Calculated properties

HSE06 on r2SCAN geometries predicts that a Zn atom (bonded to 5 O; 3.25 Å from the defect) at an O vacancy holding two H (charge +2; as one H on metal and a hydroxyl; the missing O was bonded to 2 Ga and 2 Zn; nearest metals Ga at 1.8 Å, Ga at 1.9 Å, Zn at 2.6 Å, Zn at 3.4 Å and Zn at 3.6 Å) in amorphous InGaZnO4 of low density (5.24 g/cm³) (remark: such values missed their lab check; a learned potential made the glass; includes a lasting rearrangement of the glass) has a C_Q(⁶⁷Zn) of 8.6 MHz.